formula & theory & remark & standard deviation over sites of the Fermi level, counted upwards from the conduction band minimum, at which the ion takes two electrons and parts into a neutral O vacancy and a distant ion (charge +1) [eV] \\
\hline
F on O's site in amorphous In-Ga-Zn oxide (In:Ga:Zn = 2:1:2) & HISS & a learned potential made the glass; not checked against measurements; some of the neutral vacancies are shallow in r2SCAN, and may ionise in a larger cell & 0.27 \\
Cl occupying the oxygen site in underdense a-InGaZnO$_4$ (ρ = 5.53 g cm⁻³) & HSE06 & a learned potential made the glass; not checked against measurements; the sites that gave a value needn't be typical; some of the neutral vacancies are shallow in r2SCAN, and may ionise in a larger cell & 0.16 \\
chlorine substituting for oxygen in amorphous indium gallium zinc oxide (In:Ga:Zn = 10:1:1) & HISS & a learned potential made the glass; not checked against measurements; the sites that gave a value needn't be typical; some of the neutral vacancies are shallow in r2SCAN, and may ionise in a larger cell & 0.80 \\